First-principles data

According to r2SCAN, the magnesium manganese arsenide MgMn2As2 (P-3m1) has an energy of formation of -0.55 eV per atom.
According to HSE06, the magnesium zinc nitride Mg2ZnN2 (P42/nmc) has an energy of formation of -0.33 eV per atom.
At the HSEsol level, Cl6Fr2NaSb (Fm-3m) shows an energy of formation of -1.64 eV per atom.
According to r2SCAN, the uranium platinum silicide U2PtSi3 (Pmm2) has an energy of formation of -0.71 eV per atom.
According to r2SCAN+D4, Br2OSe (P-1) has an energy of formation of -0.34 eV per atom. Experimentally, Br2OSe (phase not stated) has a formation enthalpy of -140 kJ/mol, or -0.36275 eV/atom (298.15 K).
According to r2SCAN+rVV10, the vanadium chloride VCl3 (R-3) has an energy of formation of -1.70 eV per atom. Measurements on VCl3 (R-3) find a formation enthalpy of -581 kJ/mol (298 K).
At the r2SCAN+U+rVV10 level, Br2OV (Imm2) shows an energy of formation of -1.47 eV per atom.
At the r2SCAN+D4 level, TaTe2 (P-3m1) shows an energy of formation of -0.41 eV per atom.
According to r2SCAN, the Y-Co-Ru compound Y2CoRu3 (R-3m) has an energy of formation of -0.26 eV per atom.
At the r2SCAN level, EuNi4Cu (Cmmm) shows an energy of formation of -0.10 eV per atom.
At the r2SCAN+rVV10 level, Ca5Sb2Si (Pnma) shows an energy of formation of -0.99 eV per atom.
According to r2SCAN+U, Co2O4Si (I-42d) has an energy of formation of -2.06 eV per atom. When Co2O4Si (Pnma) is measured, the formation enthalpy is -353 kcal/mol (single crystal, 298 K).
According to PBE, the sodium cobalt oxide NaCo5O8 (R-3m) has an energy of formation of -1.01 eV per atom.
According to r2SCAN, NiPS (P2/c) has an energy of formation of -0.42 eV per atom.
According to PBE, the aluminum tantalum oxide AlTaO4 (I41/amd) has an energy of formation of -2.81 eV per atom.
At the r2SCAN+U level, the barium yttrium iron oxide BaYFe4O7 (P21) shows an energy of formation of -2.23 eV per atom.